trigonal LaCa4Sr2 (P3m1)
functional: r²SCAN
lattice parameter a: 3.991 angstrom
unit-cell edge length c: 23.25 angstrom